Computed values

Co2FeV3(PO4)6 (P1) by r²SCAN+U => valence band edge splitting ΔE_v between spin channels 1.58 eV, opposite-spin conduction band edge above the CBM 0.93 eV
Na2InVCl6 (P1) by r²SCAN+U+rVV10 => valence band edge splitting ΔE_v between spin channels 0.13 eV, opposite-spin conduction band edge above the CBM 1.28 eV
LiV3O3F7 (P1) by r²SCAN+U => valence band edge splitting ΔE_v between spin channels 0.27 eV, opposite-spin conduction band edge above the CBM 0.01 eV
LiCm2OsO6 (P2_1/c) by r2SCAN => valence band edge splitting ΔE_v between spin channels 0.77 eV, opposite-spin conduction band edge above the CBM 2.20 eV
Rb4Ac3PuTe8 (R-3m) by r²SCAN+rVV10 => valence band edge splitting ΔE_v between spin channels 0.39 eV, opposite-spin conduction band edge above the CBM 0.91 eV
CsAg2MoBr8 (P-1) by r²SCAN+U+rVV10 => valence band edge splitting ΔE_v between spin channels 0.06 eV, opposite-spin conduction band edge above the CBM 0.01 eV
C6H18Mn2O16 (P-1) by r²SCAN+U+rVV10 => valence band edge splitting ΔE_v between spin channels 1.48 eV, opposite-spin conduction band edge above the CBM 0.00 eV
Ba3InGa2O8 (C2/m) by r2SCAN => valence band edge splitting ΔE_v between spin channels 0.02 eV, opposite-spin conduction band edge above the CBM 2.37 eV
CaMnCmTiO6 (Pc) by r²SCAN+U => valence band edge splitting ΔE_v between spin channels 0.90 eV, opposite-spin conduction band edge above the CBM 1.35 eV
Ag3UCl2F6 (C2/m) by r²SCAN+U => valence band edge splitting ΔE_v between spin channels 0.00 eV, opposite-spin conduction band edge above the CBM 0.06 eV
Sr2NpMoO6 (P21/c) by r²SCAN+U => valence band edge splitting ΔE_v between spin channels 2.23 eV, opposite-spin conduction band edge above the CBM 0.62 eV
C18H20CuN6O14 (P-1) by r²SCAN+rVV10 => valence band edge splitting ΔE_v between spin channels 0.25 eV, opposite-spin conduction band edge above the CBM 0.03 eV
K(O2)4 (P1) by r2SCAN => valence band edge splitting ΔE_v between spin channels 1.10 eV, opposite-spin conduction band edge above the CBM 0.17 eV
Sb2CNS3F11 (P-1) by r²SCAN+rVV10 => valence band edge splitting ΔE_v between spin channels 1.68 eV, opposite-spin conduction band edge above the CBM 0.97 eV
CsKUCl6 (P-31c) by r²SCAN+U => valence band edge splitting ΔE_v between spin channels 1.57 eV, opposite-spin conduction band edge above the CBM 0.90 eV
Cs4RbF6 (R-3c) by r2SCAN => valence band edge splitting ΔE_v between spin channels 0.29 eV, opposite-spin conduction band edge above the CBM 6.67 eV